[r²SCAN] hexagonal SnRhLa (space group #189): color coordinate L* = 77, CIELAB a* (+ red, − green) = -1, CIELAB b* (+ yellow, − blue) = 3, colour coordinate C* (CIELAB) = 3
[r2SCAN+U+rVV10 shifted to the HSE06 gap] monoclinic C2H7Cl2MnNO2 (space group #15): zero-frequency electronic refractive index = 1.64, ε_inf = 2.70, refractive index n (λ = 589 nm) = 1.66, birefringence Δn at long wavelengths = 0.095, optical birefringence at 589 nm = 0.101, Abbe number (νd) = 50